Computed values

crystal	space group	system	functional	remark	result
amorphous InGaZnO4 of low density (5.53 g/cm³)	-	metal atom (of those within 4 Å) whose 1s level changes most at interstitial H (charge +1)	r2SCAN	such values missed their lab check; a learned potential made the glass; some sites include a lasting rearrangement of the glass	mean absolute ⁷¹Ga quadrupolar coupling constant C_Q over 10 sites where that atom is Ga 19.4 MHz; lowest gallium-71 quadrupolar coupling magnitude C_Q across 10 sites where the atom is gallium 8.9 MHz; max abs(C_Q) of ⁷¹Ga for 10 sites with Ga as that atom 29.0 MHz; 1σ dispersion of the absolute quadrupole coupling constant C_Q of gallium-71 over 10 sites occupied by gallium 5.2 MHz
amorphous Al$_2$O$_3$ surface with an OH density of 7.2 nm⁻²	-	reaction [C2H5O]* + MoO2Cl2 → Cl* + [C2H5O]MoO2Cl at a full inhibitor layer of ethanol (bound by EtOH + OH* → C2H5O* + H2O; 5.4 per nm²), supercell area of 1.11 nm²	optB88-vdW//r2SCAN+rVV10	not checked against measurements; one patch of a glass that a learned potential made; the slab has a lower form	reaction energy to the adsorbed products, relative to the separated reactants -0.85 eV
perovskite SrTiO$_3$:Zn,La (1 Zn_Ti + 2 La_Sr per 8 f.u.)	-	lowest-energy config. found, stress = 0, SG P1, pseudocubic a ≤ b ≤ c, single domain, 0 K, const. strain	r2SCAN+rVV10 with PBEsol's Born charges and ε∞	this method missed its lab check; the cell is polar, so this may be a frozen ferroelectric's response; omits the quantum motion that keeps real SrTiO3 non-polar	average static permittivity ⟨ε$_s$⟩ 148; static dielectric tensor component ε$_{aa}$ 119; zero-frequency dielectric constant for E ∥ b 202; static dielectric constant along c 124
CCC adsorbed on the (110) facet of Al$_3$Ti with Al as the terminating layer	-	-	r2SCAN+rVV10//rev-vdW-DF2	the same calculation in rev-vdW-DF2 missed its lab check	formation energy relative to CH$_4$(g) and H$_2$(g) 4.62 eV
Ti-for-Zr substitution at the (010)-plane 180° ferroelectric domain wall in o-phase (Pca2_1) ZrO$_2$	-	defect at (0, 0, 0) of the nonpolar prototype cell, charge state 0, one per 54 Å² of a wall that preserves the tetragonal pattern and polar-layer registry	r2SCAN+rVV10	not checked against measurements	defect binding energy at the domain wall, where positive values favour binding 0.165 eV; unsigned energy difference of the defect between the two domains 0.000 eV
cleavage of fluorine from surface-bound Al(CH$_3$)ClF, with Al(CH$_3$)Cl and F both staying adsorbed, on RuAl(100) terminated by aluminum	-	-	harmonic transition-state theory on optB88-vdW//rev-vdW-DF2	the same calculation in rev-vdW-DF2 missed its lab check on barriers	log10 of the forward rate coefficient in s⁻¹ at 200 °C 3.2; log10 of the forward rate coefficient in s⁻¹ at 300 °C 5.0; log10 of the forward rate coefficient in s⁻¹ at 400 °C 6.2; log10(k$_{rev}$/s⁻¹) at 300 °C, per site at unit coverages 10.2; log10 of the fraction of gas-phase collisions with the surface that lead to reaction at 300 °C 0.0
clean (111) facet of Cu	-	reaction Hf(NMe2)4 → C8H23HfN4* + H* (by C-H scission; Hf(NMe2)4 = tetrakis(dimethylamido)hafnium) at a full inhibitor layer of pyrrole (bound by pyrrole → C4H4N* + ½ H2; 4.0 per nm²), supercell area of 1.48 nm²	r2SCAN+rVV10	not checked against measurements; the inhibitors move aside, over an unknown barrier	transition-state energy relative to the separated reactants 0.10 eV; barrier height measured from the adsorbed state 0.93 eV; reaction energy to the adsorbed products, relative to the separated reactants -0.36 eV
amorphous indium gallium zinc oxide with an atomic ratio of In:Ga:Zn = 1:1:2	-	O atom (bonded to 1 In, 1 Ga and 1 Zn; 2.97 Å from the defect) at interstitial H (charge -1; as H on metal; nearest metals In at 1.8 Å, In at 1.9 Å, Zn at 2.2 Å, Zn at 2.9 Å and Zn at 3.2 Å)	r2SCAN	not checked against measurements; a learned potential made the glass; usually not the lowest form at this charge; includes a lasting rearrangement of the glass; without the cell's charged background, about 0.2 eV higher per unit of positive charge; with the core hole its sign may differ	O 1s BE shift (initial state only) vs. mean O BE of the defect-free film -0.45 eV; defect-induced initial-state shift in the O 1s binding energy of the same atom 0.15 eV
cristobalite-like GeSe$_2$	I$\bar{4}$2d	H interstitial defect (H$_{\mathrm{i}}$)	HSE06	the host's gap may be too narrow; not checked against measurements	trap level E$_t$ − E$_v$ (−/+) 1.57 eV; trap depth E$_c$ − E$_t$ (−/+) 0.90 eV
atomic O adsorbed on bare WC(0001), ending in W	-	adsorbate density 1.14 nm^-2	rev-vdW-DF2	-	shortest adsorbate–surface O–W distance 2.06 Å
uncovered (111) face of iridium	-	C atom (in CH3; bonded to 3 H, and to Ir of the surface) of the adsorbed product of the step NMe2* → NMe* + CH3* (earlier: NMe2 is adsorbed alone), 0.98 nm⁻² coverage	r2SCAN ΔSCF on r2SCAN+rVV10 geometries	not checked against measurements; the product may have lower forms	core-level C 1s binding-energy shift (relative to C bonded to 3 H and N in gaseous HNMe2, after adding the adsorbate-free surface's work function) -3.13 eV; initial-state part of the C 1s shift (relative to C bonded to 3 H and N in gaseous HNMe2, after adding the adsorbate-free surface's work function) 0.42 eV; final-state (screening) part of the C 1s shift (relative to C bonded to 3 H and N in gaseous HNMe2, after adding the adsorbate-free surface's work function) -3.55 eV
uncovered (0001) face of ruthenium	-	O atom (bonded to O, and to 2 Ru of the surface) of intact adsorbed O2, 0.99 nm⁻² coverage	r2SCAN ΔSCF on r2SCAN+rVV10 geometries	at best metastable, as a reacted form is lower	E$_B$(O 1s) (E$_F$ = 0, calibrated to one experimental line) 531.04 eV